Fe3GeAl2 in P4/mmm by PET-OMat-S (machine-learned potential) => lowest zone-center optical phonon frequency (negative if imaginary) 140.0 1/cm